formula & symmetry & case & method & remark & isotropic ⁶⁹Ga hyperfine coupling a [MHz] & axial ⁶⁹Ga hyperfine coupling b (A∥ = a + 2b) [MHz] \\
\hline
wurtzite GaN & P63mc & Fe on Ga's site next to interstitial N, charge -1, spin 3/2, about Cs symmetry, nucleus: Ga with 4 N at 1.86 to 1.94 Å, 3.35 Å from the atom with the most spin, mean of 2 alike & r2SCAN on HSE06 geometries & the isotropic part lacks core polarization; in a test radical the isotropic part was over 25% off the all-electron value & 23.1 & 1.31 \\
β-Ga2O3 & C2/m & Li on Ga's site, charge +1, spin 3/2, on the Ga site with 4 O at a mean 1.84 Å, about Cs symmetry, nucleus: Ga with 6 O at 1.93 to 2.06 Å, 2.03 Å from the atom with the most spin, mean of 2 alike & DD-PBE0 on HSE06 geometries & the ground state is unsure; the isotropic part lacks core polarization & -20.9 & -0.25 \\
ZB GaAs & - & pair made of a gallium vacancy and a substitutional boron impurity at the gallium site (VGa–BGa), charge -1, spin 1, about Cs symmetry, nucleus: Ga with 4 As at 2.44 to 2.50 Å, 4.32 Å from the atom with the most spin, mean of 2 alike & r2SCAN on HSE06 geometries & the isotropic part lacks core polarization; in a test radical the isotropic part was over 25% off the all-electron value & -12.5 & 1.02 \\